Computed values

At the HSE06 on r²SCAN geometries level, Cu interstitial at the perfect screw dislocation in Ge [Fd-3m] (Burgers vector 1/2⟨110⟩, line along ⟨110⟩, core structure: glide set, reconstructed with a double period, one defect per 16.1 Å of line) (remark: the same calculation in r2SCAN missed its lab check in Si; the clean core has a lower form, which was corrected for; an electronic state is unsure) shows a segregation energy to the dislocation with EF at VBM + 0.17 eV, sign chosen so that positive means attraction of 0.60 eV and a segregation energy to the dislocation with EF at VBM + 0.42 eV, sign chosen so that positive means attraction of 0.67 eV.
At the DFT-PBEsol level, Mn on Mo's site at the 1/2⟨111⟩ edge dislocation in Mo [Im-3m] (Burgers vector 1/2⟨111⟩, line along ⟨112⟩, glide plane (110), one defect per 7.7 Å of line) (remark: the same calculation in r2SCAN missed its lab check in other metals) shows a defect–dislocation binding energy, positive for attraction of 1.07 eV.
At the DFT-r2SCAN level, O_As substitutional defect at a 30° Shockley partial with As core in GaAs [F-43m] (Burgers vector 1/6⟨112⟩, line along ⟨110⟩, glide plane (111), core structure: glide set, with its core atoms paired along the line, one defect per 16.0 Å of line) (remark: this method missed its lab check in Si; includes the potential of a charged line, which depends on the cell) shows a defect–dislocation interaction energy at EF = Eg/2 above the VBM, attraction counted as positive, charge -1 at the core and +1 in bulk of 1.77 eV and a defect–dislocation interaction energy at defect charge q = -1, with attraction counted as positive of 2.24 eV.
According to HSE06 on r²SCAN geometries, Ga-site Mn at the 30° P-core Shockley partial in GaP [F-43m] (Burgers vector 1/6⟨112⟩, line along ⟨110⟩, glide plane (111), core structure: glide set, with its core atoms paired along the line, one defect per 15.4 Å of line) (remark: the same calculation in r2SCAN missed its lab check in Si) has a defect–dislocation interaction energy at defect charge q = 0, with attraction counted as positive of 0.84 eV.